DFT results

BeAlSiO4(OH) (P21/c) by r2SCAN+D4 -> formation energy -2.8 eV per atom; vs observed: formation enthalpy -2533 kJ/mol (euclase, 298 K)
caesium chromate (Pnma) by revPBE -> formation energy -2.0 eV per atom; vs observed: formation enthalpy -341.57 kcal/mol (298 K)
calcium pyrotantalate (C2) by RPBE -> formation energy -2.9 eV per atom
β-lithium gallium oxide by HSE06 -> formation energy -2.1 eV per atom
perovskite potassium magnesium trifluoride by r2SCAN -> formation energy -3.6 eV per atom
ytterbium dialuminide (Fd-3m) by HSE06+D3 -> formation energy -0.4 eV per atom
manganese germanium diphosphide (I-42d) by PBEsol -> formation energy 0.0 eV per atom
infinite-layer LaNiO2 by r2SCAN+D3 -> formation energy -2.5 eV per atom